K₄CdAs₂ (R3̄m) by HISS -> mean electron effective mass 0.26 m_e
C11H8BrN3O (P-1), at 2 GPa by rVV10 (remark: doubtful) -> mean electron effective mass 2.55 m_e
BaIn₂B₂O₇ (Cmcm), same cell size and shape as BaGa₂B₂O₇ by DFT-PBEsol -> mean electron effective mass 0.41 m_e
Pb₂CdBr₆ (P3̄1m) by r2SCAN+rVV10 -> mean electron effective mass 0.50 m_e
NaTlO (Pmmn) by DFT-PBEsol (remark: doubtful) -> mean electron effective mass 0.64 m_e
MgCd₂ZnTe₄ (Pmm2) by DFT-PBEsol -> mean electron effective mass 0.09 m_e
PbCd₃SeTe₃ (Pmm2) by WC -> mean electron effective mass 0.25 m_e
BiNS2F6 (Cmmm), +2.25% shear strain between [100] and [010] by HSE06+D3 (remark: doubtful) -> mean electron effective mass 1.20 m_e
HfTi₂SnS₈ (P3m1), pressure: 3 GPa by HSE06+D3 -> mean electron effective mass 0.84 m_e
NaBa₄Ta₃O₁₂ (Im3̄m), +4.5% shear deformation between [110] and [001] by DFT (r2SCAN) (remark: doubtful: the result may have an error that comes from the set-up or the analysis) -> mean electron effective mass 0.83 m_e
CsICl₆ (R3̄), under biaxial strain of -3% in the (0001) plane by PBEsol+D3(BJ) -> mean electron effective mass 1.08 m_e
Sr3Sb2O4Te2 (R-3m) by rVV10 -> mean electron effective mass 0.46 m_e
ScInS₂ (R3m) by optB86b-vdW (remark: doubtful: the gap is so narrow that the bands may be inverted) -> mean electron effective mass 0.34 m_e
Li₃AcSb₂ (P3̄m1) by hybrid DFT (HSE06) -> mean electron effective mass 0.26 m_e
Au₂CdSnS₄ (Pmn2₁), same cell size and shape as Au₂CdGeS₄ by DFT-PBEsol -> mean electron effective mass 0.31 m_e
Cs₃ScF₆ (Fm3̄m) by DFT-PBEsol -> mean electron effective mass 0.46 m_e